HfNb2Si2, (100) film, about 10 Å thick (on the ordered crystal's own axes), with Ta for the outermost Nb; HSE06; theoretical VBM–CBM gap 0.00 eV
Ba2AlSiP (P21/m), (010) surface, 17.3 Å film; HSE06; average nearest-neighbor distance 2.658 Å; film thickness measured between the outermost atomic centers 15.26 Å; separation of the closest pair of atoms 2.276 Å
rhombohedral CoAgCu2 (R3m), (11-20) facet, 5.2 Å thick film; r2SCAN; WF 4.27 eV
trigonal Hf2ZrSe2Te4 (P3m1), Se-site As (next to 3 Zr), 1 out of 8; HSE06+D3(BJ); DOS near EF (about ±0.4 eV) 0.127 states/eV per atom
NiCuS4, P substituting for S (site 2 of 2) in a sheet, 1 in 24; HSE06; WF 5.29 eV
Ag2Sn (I4/mmm), (100) surface, 9.1 Å film; HSE06; WF 4.10 eV
triclinic Co3NiPt4Se16 (P1); PBEsol; theoretical VBM–CBM gap 0.00 eV
BaB2VO6 (R-3); PBEsol; DOS near EF (about ±0.4 eV) 0.299 states/eV per atom; spin polarization near the Fermi level 98.48 %; maximum local spin moment 0.863 Bohr magnetons
ZnSiO3 (Ibam), Sb substituting for Si, 1 in 8; PBEsol; total magnetization of the cell 1 Bohr magnetons; maximum local spin moment 0.192 Bohr magnetons
tetragonal ZrWN (P4/nmm), neutral N vacancy, pure-element reservoirs, 24-atom supercell; r²SCAN+D3(BJ)-ATM; formation enthalpy 0.15 eV
MgSc2Sn2 (P4/mbm); PBEsol; formation energy -0.56 eV/atom
MgCdSeTe (Cc), neutral Cd vacancy, 32-atom cell; HSE06; theoretical largest eigenvalue gap in the neighborhood of the Fermi level 2.042 eV; theoretical highest occupied to lowest unoccupied eigenvalue gap 2.042 eV